transition-state theory on HSE06-D3(BJ)//r²SCAN+rVV10 predicts that the reaction [C6H4N3]* + Ru(EtCp)2 → EtCp* + [C6H4N3]Ru(EtCp) (Ru(EtCp)2 = bis(ethylcyclopentadienyl)ruthenium) at a full inhibitor layer of benzotriazole (bound by benzotriazole + OH* → C6H4N3* + H2O; 2.1 per nm²) on amorphous SiO2 with 4.1 OH per nm² (1.45 nm² cell, gas at 10 Pa) (remark: not checked against measurements; a higher saddle may lie on the way; from a constrained structure, not a true saddle; one patch of a glass that a learned potential made; the slab has a lower form; with estimated vibrations) has a log10(net TOF / s⁻¹) at 150 °C, without competing reactions of -48.0, a log10(net TOF / s⁻¹) at 250 °C, without competing reactions of -39.5 and a log10(net TOF / s⁻¹) at 350 °C, without competing reactions of -33.7.